{"formula": "SiHI2 on Ni/Si-terminated NiSi(111) with 1.9 Me-amd nm⁻² preadsorbed", "case": "1.54 nm² cell, Me-amd: N,N'-dimethylacetamidinate", "xc": "RPBE//rev-vdW-DF2", "remark": "the same calculation in rev-vdW-DF2 missed its lab check on clean surfaces; the layer rearranges into a higher form than its reference, and a lower one may exist; the search may have missed a lower arrangement of the layer", "formation energy (gas-phase references: HI, SiH4, H2) [eV]": -1.76}
{"formula": "cyclo[CH2CH2CHCHCH2CHCHCH] adsorbed on an Al/Cu-terminated η2-CuAl(001) slab (axes b < c < a)", "xc": "optB88-vdW//rev-vdW-DF2", "remark": "the same calculation in rev-vdW-DF2 missed its lab check", "formation energy w.r.t. CH4(g) + H2(g) [eV]": 7.03}
{"formula": "CH on O-precovered Ir(211) (5.5 O/nm²)", "case": "1.09 nm² of surface per periodic cell", "xc": "rev-vdW-DF2", "remark": "this method missed its lab check on clean surfaces", "formation energy w.r.t. CH4(g) + H2(g) [eV]": 0.62, "shift in adsorption energy vs. the clean surface (positive if weaker) [eV]": 0.17}
{"formula": "CH2CHCH2 adsorbate on the silicon-terminated (111) face of NiSi2 already covered by 2.6 additional silicon atoms per square nanometer", "case": "1.15 nm² of surface per periodic cell", "xc": "rev-vdW-DF2", "remark": "this method missed its lab check on clean surfaces", "formation energy w.r.t. CH4(g) + H2(g) [eV]": 2.30, "shift in adsorption energy vs. the clean surface (positive if weaker) [eV]": 0.11}